DFT results

Sc₆Ni₂Ru₃ [Immm]
functional: SevenNet-l3i5 (machine-learned potential)
E_f: -0.51 eV per atom

SnSSe [P6₃mc]
functional: LAK
remark: doubtful: it includes the strain energy of another functional's geometry
E_f: -0.40 eV per atom

ZrW4Se10 [P-3m1]
functional: r²SCAN
remark: doubtful: it includes the strain energy of another functional's geometry
E_f: -0.51 eV per atom

Be₈HfTa₃ [Fmmm]
functional: GGA-PBEsol
E_f: -0.18 eV per atom